Calculated properties

Calculations on the gas-phase conversion of SiH₂I₂ to SiHI₂OOH via protonolysis by H₂O₂ with release of H₂ with transition-state theory with Eckart tunneling on r2SCAN-D4//ωB97X-D3(BJ) (remark: the same calculation in ωB97M-V missed its lab check on rates) yield a log10 rate constant (cm3 molecule-1 s-1, 100 °C, high-P limit) of -29.6, a log10 rate constant (cm3 molecule-1 s-1, 200 °C, high-P limit) of -26.5, a log10 rate constant (cm3 molecule-1 s-1, 300 °C, high-P limit) of -24.3 and a log10 rate constant (cm3 molecule-1 s-1, 400 °C, high-P limit) of -22.8.